Simulation summary

formula, space group, case, theory, remark, result
Hf₄AgCu, No. 12, "(100) face, 5.7 Å film", DFT-LDA, doubtful: it includes the strain energy of another functional's geometry, surface formation energy 3.16 J/m2
C15 TaV₂, No. 227, "titanium dopant on a tantalum site (Ti_{Ta}), 1 in 8", SevenNet-0 (machine-learned potential), -, substitutional energy 0.30 eV